Calculated properties

With r2SCAN+rVV10, we obtain for the etch step (*O)SiF3 + HF(g) → *OH + SiF4(g) (HF breaking the last Si-O back bond; once the site has reacted with 1 HF) on OH-terminated a-SiO2, 4.1 OH/nm² (initial first coordination shell of one Si: F at 1.56, 1.57, 1.57 Å and O at 1.59 Å, in-plane cell area 1.45 nm²) (remark: one patch of a glass that a learned potential made; one site of one small amorphous model; the surface is metastable, as it has a lower form) a length of the new O-H bond in the product of 0.96 Å.